First-principles data

C12H7Br3O in P-1 by r2SCAN+rVV10 shifted to the HSE06 gap => refractive index for 589 nm light polarised at an angle of 47° to the b-axis 1.73, refractive index (589 nm, 37° from c) 1.87, refractive index at 589 nm for light polarized at 49° to a 2.02
FeLiO4Pt in Imma by r2SCAN+U shifted to the HSE06 gap => refractive index along the a axis at 589 nm 2.28, b-axis refractive index at 589 nm 2.40, refractive index at 589 nm for light polarized along c 2.31
C4H12N4O6 in C2/c by r2SCAN+rVV10 shifted to the HSE06 gap => refractive index (589 nm, 3° from c) 1.47, n (λ = 589 nm, E nearly ⊥ bc) 1.67, b-axis refractive index at 589 nm 1.68
Mg4P2O in I4/mmm by r2SCAN shifted to the HSE06 gap => index of refraction at 589 nm for light polarized perpendicular to the c-axis 2.90, refractive index at 589 nm for light polarized along c 2.89
IPrS in R-3m by r2SCAN+rVV10 shifted to the HSE06 gap => index of refraction at 589 nm for light polarized perpendicular to the c-axis 2.37, refractive index at 589 nm for light polarized along c 2.30
K2LiAlP2 in Ibam by r2SCAN shifted to the HSE06 gap => refractive index along the a axis at 589 nm 2.56, b-axis refractive index at 589 nm 2.55, refractive index at 589 nm for light polarized along c 2.65
AlLi2O4V in P-1 by r2SCAN+U shifted to the HSE06 gap => n (λ = 589 nm, E nearly ⊥ bc) 1.80, refractive index for 589 nm light polarised at an angle of 28° to the b-axis 1.92, refractive index (589 nm, 16° from c) 2.10
BaSc2Te4 in Pnma by r2SCAN+rVV10 shifted to the HSE06 gap => refractive index along the a axis at 589 nm 3.59, b-axis refractive index at 589 nm 4.01, refractive index at 589 nm for light polarized along c 3.79
Bi2Cu2HfO4Se2 in I4/mmm by r2SCAN shifted to the HSE06 gap => index of refraction at 589 nm for light polarized perpendicular to the c-axis 3.76, refractive index at 589 nm for light polarized along c 3.64
AgAsCa in P6_3mc by r2SCAN shifted to the HSE06 gap => index of refraction at 589 nm for light polarized perpendicular to the c-axis 4.19, refractive index at 589 nm for light polarized along c 4.11
FOV in P2/m by r2SCAN+U shifted to the HSE06 gap => refractive index at 589 nm for light polarized at 36° to a 2.20, b-axis refractive index at 589 nm 2.56, refractive index (589 nm, 37° from c) 3.54
beta′-Mg9Si5 by r2SCAN shifted to the HSE06 gap => index of refraction at 589 nm for light polarized perpendicular to the c-axis 4.89, refractive index at 589 nm for light polarized along c 6.14
Ra2Ag5CmS6 in C2/m by r2SCAN shifted to the HSE06 gap => refractive index at 589 nm for light polarized at 26° to a 2.67, b-axis refractive index at 589 nm 2.70, refractive index (589 nm, 30° from c) 2.77
Ba3O9Rh2W in P6_3/mmc by r2SCAN shifted to the HSE06 gap => index of refraction at 589 nm for light polarized perpendicular to the c-axis 2.44, refractive index at 589 nm for light polarized along c 2.52
CsTlHfF6 in P312 by r2SCAN shifted to the HSE06 gap => index of refraction at 589 nm for light polarized perpendicular to the c-axis 1.53, refractive index at 589 nm for light polarized along c 1.51
C15H16N2O in Cc by r2SCAN+rVV10 shifted to the HSE06 gap => refractive index (589 nm, 52° from c) 1.59, refractive index at 589 nm for light polarized at 36° to a 1.90, b-axis refractive index at 589 nm 1.99